Computed values

formula, symmetry, functional, theoretical electronic band gap [eV], experiment
Cd1 La2 O6 Pd1, "P21/c, monoclinic", HSE06, 2.95, -
Mn1 S14 Sn2 Y6, "P3, trigonal", r2SCAN, 1.65, -
Co1 O8 W2 Y1, "P2, monoclinic", HSE06, 1.39, -
Np3 O9 Rb1, "Pm, monoclinic", HSE06, 1.96, -
Ni1 Pt2, "Pm, monoclinic", HSE06, 0.00, -
Ag1 Ge1 La3 Te7, "P63, hexagonal", HSE06, 1.06, -
Cu4Sn7S16, R3m, HSE06, 0.73, "Cu4Sn7S16 (trigonal, R-3m): band gap = 0.8 eV"
Pt2AsTe, P-6m2, r2SCAN, 0.00, -
Ba3 O9 Pt1 Ru1 Y1, "C2/m, monoclinic", HSE06, 1.66, -
Co1 Ni2 Se4, "Imma, orthorhombic", HSE06, 0.00, -
Ga1 Ni4 P1, "Pmc21, orthorhombic", HSE06, 0.00, -
Bi1 Cu2 F6, "C2/m, monoclinic", HSE06, 0.00, -
F1 Fr1 O2 Se1, "P21/m, monoclinic", HSE06, 5.06, -
Ca1 Cd2 F8 Sr1, "I-4m2, tetragonal", r2SCAN, 5.07, -
Ba1 Bi1 Hf1 Na1 O6, "F-43m, cubic", HSE06, 3.13, -
Np1 O6 Rh1 Sr1, "P-31c, trigonal", HSE06, 1.86, -